Simulation summary

[optB88-vdW] CaLaBi2O6 (Fm-3m): calculated E_gap = 0.00 eV
[SevenNet-0 (machine-learned potential)] Zr4InAlC2 (P-6m2): ΔEf = -0.71 eV/atom